Simulation summary

We ran r²SCAN on MnPd3Ga in C2/c and found that its nearest-neighbour bond length d(Pd–Ga) is 2.58 angstrom and its nearest-neighbour bond length d(Mn–Pd) is 2.60 angstrom. When GdPdZn in P-62m is calculated with r²SCAN, the nearest-neighbour bond length d(Pd–Zn) is 2.64 angstrom and the nearest-neighbour bond length d(Gd–Pd) is 2.94 angstrom. We ran r2SCAN+rVV10 on La2LuSe3 in P-3m1 and found that its nearest-neighbour bond length d(Lu–Se) is 2.82 angstrom and its nearest-neighbour bond length d(La–Se) is 3.00 angstrom. When Hf2Sb3Te in Cm is calculated with r2SCAN+rVV10, the nearest-neighbour Sb–Sb distance is 2.87 angstrom, the nearest-neighbour bond length d(Hf–Sb) is 2.96 angstrom and the nearest-neighbour bond length d(Hf–Te) is 2.99 angstrom. We ran r2SCAN+rVV10 on CaTmAgTe3 in P21/m and found that its nearest-neighbour bond length d(Ag–Te) is 2.78 angstrom, its nearest-neighbour bond length d(Tm–Te) is 3.02 angstrom and its nearest-neighbour bond length d(Ca–Te) is 3.21 angstrom. We ran r2SCAN+rVV10 on Rb6NbI12 in R-3 and found that its nearest-neighbour bond length d(Nb–I) is 2.78 angstrom and its nearest-neighbour bond length d(Rb–I) is 3.55 angstrom. We ran r2SCAN+rVV10 on C2H3CdCl2N3S in P21/c and found that its nearest-neighbour bond length d(Cd–Cl) is 2.63 angstrom. When FrSnAs in P6_3mc is calculated with r2SCAN+rVV10, the nearest-neighbour bond length d(Sn–As) is 2.75 angstrom and the nearest-neighbour bond length d(Fr–As) is 3.59 angstrom.